Computed values

With HSE06 on r2SCAN geometries, we obtain for an O atom (bonded to 2 In, 1 Ga and 1 Zn; to 1 In, 1 Ga and 1 Zn without the defect; 2.62 Å from the defect) at interstitial H (charge -1; as a hydroxyl; nearest metals In at 2.5 Å, Ga at 2.5 Å, Ga at 2.6 Å, Zn at 2.6 Å and In at 3.1 Å) in InGaZnO4 (amorphous, low density, 5.53 g/cm³) (remark: such values missed their lab check; a learned potential made the glass; metals trap two of the electrons, and in HSE06 such forms are almost never as stable as charge +1; includes a lasting rearrangement of the glass; the sign means little, as η is near 1) a quadrupole coupling C_Q of ¹⁷O of 2.73 MHz.